Calculated properties

Formula  Space group  Case  Method  Remark  Result
LiReO3  R3c  (11-20) surface, 7.6 Å film  r2SCAN+rVV10  -  electron work function 4.48 eV
AlInS3  -  freestanding sheet  GAM  -  conduction band minimum below the vacuum level 4.47 eV
Pb2S2SnTe(11-20) surface  P-3m1, #164  8.5 Å thick film  HSEsol  -  computed lowest direct band-gap energy E_dir 1.742 eV
MoN4TaW2(11-20) surface  P-6m2, #187  7.1 Å thick film  DFT (r2SCAN)  -  average nearest-neighbor distance 2.099 angstrom; extent of the slab's atomic coordinates along the surface normal 5.745 angstrom; minimum atomic pair distance r_min 2.056 angstrom
C3Si5  I-42m, #121  -  BEEF-vdW  -  computed energy gap 0.36 eV
MgO3Zn2(110) surface  C2221, #20  8.6 Å thick film  DFT (PBEsol)  -  valence band maximum below the vacuum level 6.12 eV
Ti2InN  P63/mmc  Cd substituting for In, 1 in 8  r2SCAN-L  doubtful: it includes the strain energy of another functional's geometry  energy of substitution 0.20 eV
AgAl4Au3S2Te6  P1, #1  -  DFT (PBEsol)  -  mean Au–neighbor distance (4 nearest neighbors) 2.782 angstrom